Computed values

PBEsol predicts that Al$_3$GaSc$_2$N$_6$ in Cm, no. 8 has a mean atomic volume of 12 A^3/atom.